First-principles data

1. Ir2BeGa (Fm-3m), element: Be: r2SCAN, harmonic root-mean-square displacement of Be along one axis at 298 K by r2SCAN 0.095 Å